BaPt3H6 (space group P6/mmm) / r²SCAN / volume: 13.6 Å³/atom